Calculated properties

clean W(110), reaction MoOF4 → MoF4* + O* at a full inhibitor layer of bis(dimethylamino)dimethylsilane (bound by SiMe2(NMe2)2 → SiC4H12N* + C2H6N*; 1.3 per nm²), 1.48 nm² supercell, gas pressure 10 Pa / transition-state theory on r²SCAN+rVV10 (remark: not checked against measurements; from a constrained structure, not a true saddle; the top may be a constrained point on the way into the layer; with estimated vibrations) / log10 of the reverse rate constant in s⁻¹ (400 °C) -0.7
clean TiN(100), reaction C12H28NSi* → CH3* + C11H25NSi* at a full inhibitor layer of (dimethylamino)dimethyl(octyl)silane (bound by SiMe2(nOct)(NMe2) → SiC12H28N* + ½ H2; 1.1 per nm²), A = 1.78 nm² per cell / transition-state theory on rev-vdW-DF2//r²SCAN+rVV10 (remark: r2SCAN+rVV10 missed its lab check on layers' densities and losses; a higher saddle may lie on the way; the products may lie far above their lowest places; the saddle may be that of another motion; with estimated vibrations) / log10 of the reverse rate constant in s⁻¹ (250 °C) 12.6
clean NiAl(110), reaction HfCp(NMe2)3 → C11H22HfN3* + H* (by C-H scission; HfCp(NMe2)3 = (cyclopentadienyl)tris(dimethylamido)hafnium), 0.92 nm² supercell, gas pressure 10 Pa / transition-state theory on optB88-vdW//r²SCAN+rVV10 (remark: r2SCAN+rVV10 missed its lab check on sticking probabilities) / log10 of the reverse rate constant in s⁻¹ (250 °C) 5.1 / log10 of the reaction probability per collision (250 °C) -7.1
Cu(100) surface with a c(2×2) half layer of Cl in fourfold hollows, reaction RuO4 → RuO3(Cl)* + O* (insertion of its Ru=O into the surface's bond to Cl, with what it took from the surface in brackets, in which further bonds part too), 1.01 nm² supercell, gas pressure 10 Pa / transition-state theory on optB88-vdW//r²SCAN+rVV10 (remark: r2SCAN+rVV10 missed its lab check on sticking probabilities; a higher saddle may lie on the way; other bonds change too; the saddle may be that of another motion) / log10 of the reverse rate constant in s⁻¹ (250 °C) 1.2
clean Ru(0001), reaction RuO4 → RuO3* + O* at a full inhibitor layer of benzenethiol (bound by PhSH → C6H5S* + ½ H2; 1.9 per nm²), 1.57 nm² supercell, gas pressure 10 Pa / transition-state theory on optB88-vdW//r²SCAN+rVV10 (remark: not checked against measurements; an unconfirmed saddle; its electronic state is in doubt; the inhibitors move aside, over an unknown barrier; with estimated vibrations) / log10 of the reverse rate constant in s⁻¹ (250 °C) 5.6 / log10 of the reaction probability per collision (250 °C) 0.0
bare Mo(110), reaction C2H5S* → C2H5* + S* at a full inhibitor layer of diethyl sulfide (bound by Et2S → C2H5S* + C2H5*; 2.6 per nm²), 1.54 nm² cell / transition-state theory on optB88-vdW//r²SCAN+rVV10 (remark: r2SCAN+rVV10 missed its lab check on layers' densities and losses; other bonds change too; the products may lie far above their lowest places; the reference surface relaxed to a lower form; with estimated vibrations) / log10 of the reverse rate constant in s⁻¹ (250 °C) 3.5
amorphous HfO2 surface bearing 6.7 OH groups per nm², reaction Hf(NEtMe)4 → HfC12H32N4(H)* (in which the surface's O-H bond parts, with what it took from the surface in brackets; Hf(NEtMe)4 = tetrakis(ethylmethylamido)hafnium) at a full inhibitor layer of bis(dimethylamino)dimethylsilane (bound by SiMe2(NMe2)2 + H* → SiC4H12N* + C2H7N; 1.7 per nm²), 1.19 nm² supercell, gas pressure 10 Pa / transition-state theory on HSE06-D3(BJ)//r²SCAN+rVV10 (remark: not checked against measurements; a product has no bond to the surface, and might desorb; one patch of a glass that a learned potential made; with estimated vibrations) / log10 of the reverse rate constant in s⁻¹ (250 °C) 12.0
disordered RuO2 layer on Ru(0001), with 3.8 OH per nm² (a model of ruthenium's native oxide), reaction O-H* + Zr(NMe2)4 → O-Zr(NMe2)3* + HNMe2 (Zr(NMe2)4 = tetrakis(dimethylamido)zirconium), 1.57 nm² cell, gas at 10 Pa / transition-state theory on optB88-vdW//r²SCAN+rVV10 (remark: r2SCAN+rVV10 missed its lab check on sticking probabilities; its electronic state is in doubt; one patch of a glass that a learned potential made) / log10 of the reverse rate constant in s⁻¹ (250 °C) 10.3 / log10 of the reaction probability per collision (250 °C) 0.0
amorphous MoO3 with an OH density of 4.1 nm⁻², as a model of native Mo oxide, reaction O-H* + Ru(EtCp)2 → O-Ru(EtCp)* + EtCpH (Ru(EtCp)2 = bis(ethylcyclopentadienyl)ruthenium) at a full inhibitor layer of butanethiol (bound by BuSH + OH* → C4H9S* + H2O; 4.1 per nm²), less one molecule per cell,, 1.46 nm² supercell, gas pressure 10 Pa / transition-state theory on HSE06-D3(BJ)//r²SCAN+rVV10 (remark: not checked against measurements; a spectator ligand has slipped on or left its metal; from a constrained structure, not a true saddle; its electronic state is in doubt; one patch of a glass that a learned potential made; other bonds change too; with estimated vibrations) / log10 of the reverse rate constant in s⁻¹ (250 °C) 10.6
H-terminated Si(110) (one H per top-layer Si atom), reaction Si-H* + RuO4 → Si-(RuO4·H)*, 1.25 nm² supercell, gas pressure 10 Pa / transition-state theory on optB88-vdW//r²SCAN+rVV10 (remark: r2SCAN+rVV10 missed its lab check on sticking probabilities; a lower path may exist; a lower, reacted state exists) / log10 of the reverse rate constant in s⁻¹ (250 °C) -9.1 / log10 of the reaction probability per collision (250 °C) -1.1
amorphous Al2O3 surface bearing 7.2 OH groups per nm², reaction O-[C8H11O2Si]* + MoCl5 → O-MoCl4* + [C8H11O2Si]Cl at a full inhibitor layer of trimethoxy(phenyl)silane (bound by SiPh(OMe)3 + H* → SiC8H11O2* + CH4O; 1.8 per nm²), 1.11 nm² supercell, gas pressure 10 Pa / transition-state theory on optB88-vdW//r²SCAN+rVV10 (remark: not checked against measurements; a product has no bond to the surface, and might desorb; an unconfirmed saddle; one patch of a glass that a learned potential made; the slab has a lower form; with estimated vibrations) / log10 of the reverse rate constant in s⁻¹ (400 °C) 4.9
amorphous SiO2 surface bearing 4.1 OH groups per nm², reaction O-H* + SiHCl3 → O-SiHCl2* + HCl, 1.45 nm² supercell, gas pressure 10 Pa / transition-state theory on optB88-vdW//r²SCAN+rVV10 (remark: r2SCAN+rVV10 missed its lab check on sticking probabilities; a lower path may exist; one patch of a glass that a learned potential made; the reference surface relaxed to a lower form; the slab has a lower form) / log10 of the reverse rate constant in s⁻¹ (250 °C) 1.9
w-CoO(0001) with a bridging OH density of 5.7 × 10¹⁴ cm⁻² (Co native oxide model), reaction MoO2Cl2 → MoO2Cl* + Cl* at a full inhibitor layer of aniline (bound by aniline + OH* → C6H6N* + H2O; 3.6 per nm²), less one molecule per cell,, 1.40 nm² supercell, gas pressure 10 Pa / transition-state theory on HSE06-D3(BJ)//r²SCAN+rVV10 (remark: not checked against measurements; from a constrained structure, not a true saddle; other bonds change too; the constraint may raise the top; with estimated vibrations) / log10 of the reverse rate constant in s⁻¹ (400 °C) 4.9